{"compound": "InGaZnO₄", "space_group": "P2/m", "system": "Ir dopant on a Ga site, Ga and Zn ordered in rows, charge +1, spin 1/2, about Cs symmetry, nucleus: Zn with 4 O at 1.95 to 2.05 Å, 3.45 Å from the atom with the most spin, mean of 2 alike", "method": "hybrid DFT (HSE06)", "quadrupole coupling eQVzz/h of ⁶⁷Zn [MHz]": 16.2, "field-gradient asymmetry η": 0.49, "net spin on the atom (in its Voronoi cell) [electrons]": 0.006, "net s spin on the atom (in its PAW sphere) [electrons]": 0.002, "net p spin on the atom (in its PAW sphere) [electrons]": 0.003, "net d spin on the atom (in its PAW sphere) [electrons]": 0.003}
{"compound": "wurtzite ZnO", "space_group": "P63mc", "system": "N on O's site next to N on O's site, charge -1, spin 1/2, about Cs symmetry, nucleus: Zn with 1 N at 1.94 Å and 3 O at 1.99 to 2.02 Å, 1.94 Å from the atom with the most spin, mean of 2 alike", "method": "DD-PBE0 on HSE06 geometries", "quadrupole coupling eQVzz/h of ⁶⁷Zn [MHz]": -16.6, "net spin on the atom (in its Voronoi cell) [electrons]": 0.019}